First-principles data

[LDA] magnesium rhodium boride MgRh2B2 (I4/mmm): DOS within ~0.2 eV of EF = 0.141 states/eV per atom
[PBEsol] MgAuZn2Se4 (I-42m): lowest Γ-point phonon frequency excluding acoustic modes (imaginary reported as negative) = 36.63 cm⁻¹